Simulation summary

With RPBE on rescaled rev-vdW-DF2 geometries, we obtain for H at a subsurface interstitial site of Mo(110) (least strongly bound atom of the H adlayer (14.3 nm⁻², 8 per cell), lowest-energy site at a depth of 2.15 to 4.3 Å, other adatoms remaining on the surface) (remark: the same calculation in rev-vdW-DF2 missed its lab check on pure metals) a ΔE vs. H(ads) of 1.20 eV.
With harmonic transition-state theory on RPBE//rev-vdW-DF2, we obtain for the reaction Ru(EtCp)(dmpd)* → Ru(dmpd)* + (EtCp)* on Ru(10-15) (dmpd: 2,4-dimethylpentadienyl) (remark: DFT didn't follow the whole path; an earlier saddle may be higher) a log₁₀ of the forward rate constant k$_{f}$ (s⁻¹) at 200 °C of 8.7, a log₁₀ of the forward rate constant k$_{f}$ (s⁻¹) at 300 °C of 9.4, a log₁₀ of the forward rate constant k$_{f}$ (s⁻¹) at 400 °C of 9.9, a log10 k$_{b}$ (s⁻¹ per site, unit coverages) at 300 °C of -2.8 and a log10 of the reactive uptake coefficient per gas-surface collision at T = 300 °C of 0.0.
Calculations on HNMe2 adsorbed on Co(0001), with a full layer of H in fcc hollows (coverage 1.19 per nm², reacted: C2H8N (with H from the surface, unbound)) with vdW-DF2 (remark: not checked against measurements; other products may be lower) yield a reactive chemisorption energy, gas-phase reference (negative = exothermic) of -0.23 eV.
With GGA-PBEsol, we obtain for the type-B ledge (close-packed, with a triangular microfacet as its riser) on the (111)-oriented surface of NiSi$_{2}$ (nickel disilicide) (fluorite structure, unreconstructed, terrace ending in a whole Si-Ni-Si layer, one layer high, from the vicinal (553) surface with terraces 14.3 Å wide, second lowest-energy edge termination in PBEsol at midway chemical potentials, whose least coordinated atom is Ni with 4 neighbours, with 1 fewer Si atom per period than the crystal and its terraces would have, for the Si atom with 8 neighbours within 2.80 Å) an outward displacement from the bulk position normal to the vicinal surface of 0.05 Å and an average relative bond-length change Δd/d$_{bulk}$ of 0.3 %.
With ωB97M-V/C-PCM//B3LYP-D4, we obtain for the aqueous GeH$_{3}$-SnH$_{3}$ + HF$_{2}$⁻ reaction (Ge–Sn cleavage, GeSn cluster model) (explicit solvation by 3 extra waters, 1 molar etchant, direct channel, not via an adduct) (remark: this method missed its lab check; the change with temperature is unreliable) a log10 of the Eyring rate constant per bond (s⁻¹) at 80 °C and 1 M etchant of -6.9.
With r²SCAN+rVV10, we obtain for AlHMe2 adsorbed on bare NiSi(010), in the setting Pnma, whose b is the shortest axis (associative (non-dissociative) adsorption at 0.89 nm⁻²) (remark: not checked against measurements; partly dissociated, with a bond stretched by over 18%; the thin slab distorts; counts from the monomer, though the vapour can be largely dimers; the surface is metastable, as it has a lower form; at best metastable, as a reacted form is lower in r2SCAN+rVV10) an adsorption energy (negative if bound) of -2.20 eV.
With r²SCAN, we obtain for an O atom (bonded to 1 In, 1 Ga and 2 Zn; 2.94 Å from the defect) at an O vacancy holding one H (charge +1; as H on metal; the missing O was bonded to 3 In; nearest metals In at 2.0 Å, In at 2.2 Å, In at 2.2 Å, Ga at 3.0 Å and Zn at 3.1 Å) in amorphous In-Ga-Zn-O (In:Ga:Zn = 4:2:3) (remark: such values missed their lab check; a learned potential made the glass) a NQCC C_Q for ¹⁷O of 3.23 MHz and an EFG asymmetry parameter η of 0.34.
Calculations on the gas-phase reaction MoH2(EtCp)2 → MoH2(EtCp) + EtCp with ωB97M-V//PBE0-D3(BJ) (remark: not checked against measurements; unsure, as CCSD(T) disagrees; a ground state's spin is unsure) yield a ΔH_298K of reaction of 480.9 kJ/mol.
Calculations on a C atom (in C4H11O2Si; bonded to 3 H and O) of the adsorbed product of the step O-Si(nPr)(OMe)2* + H2O → O-Si(nPr)(OH)(OMe)* + MeOH (earlier: Si(nPr)(OMe)3 binds at O-H and loses OMe as MeOH) on amorphous SiO$_{2}$ surface at a coverage of 4.1 OH per nm² (surface concentration Γ = 0.69 nm⁻²) with r²SCAN+rVV10 (remark: one small patch, and a learned potential made the glass; the surface is metastable, as it has a lower form; the product may have lower forms) yield a r(C-H) of 1.09 Å, a r(C-O) of 1.42 Å and a height above the topmost non-hydrogen atom of the adsorbate-free surface of 2.5 Å.
With r²SCAN, we obtain for KCu$_{4}$As$_{2}$ (space group R$\bar{3}$m) a unit-cell parameter a referred to hexagonal axes of 4.084 Å and a c$_{hex}$ of 25.893 Å.
Calculations on vacancy-mediated migration of Fe in TiAl$_{3}$ (titanium trialuminide) (space group I4/mmm) (occupying the Al lattice site, associated with a missing Al atom) with optB86b-vdW on r²SCAN geometries (remark: the same calculation in r2SCAN missed its lab check; an upper bound) yield an activation energy for diffusion with a frozen-in vacancy concentration of 0.63 eV.
With r²SCAN, we obtain for an O atom (bonded to 1 In and 2 Ga; 2.70 Å from the defect) at interstitial H (charge -1; as a hydroxyl; nearest metals Ga at 2.6 Å, Ga at 2.6 Å, Ga at 2.7 Å, Ga at 2.8 Å and Ga at 2.8 Å) in amorphous In-Ga oxide (In:Ga = 1:5) (remark: not checked against measurements; a learned potential made the glass; metals trap two of the electrons, and in HSE06 such forms are almost never as stable as charge +1; includes a lasting rearrangement of the glass; without the cell's charged background, about 0.2 eV higher per unit of positive charge; with the core hole its sign may differ) an initial-state chemical shift of the O 1s binding energy from its mean in the defect-free film of 0.00 eV and an initial-state O 1s core-level binding energy shift relative to the same atom in the defect-free structure of -0.32 eV.